crystal & space group & case & method & remark & nuclear quadrupole coupling constant for niobium-93 [MHz] \\
\hline
rutile SnO2 & P42/mnm & In on Sn's site next to Nb on Sn's site, charge +1, spin 1/2, about Cs symmetry, nucleus: Nb with 6 O at 1.90 to 2.05 Å, part of the defect, 5.02 Å from the atom with the most spin & r²SCAN on HSE06 geometries & not checked against measurements & 35.3 \\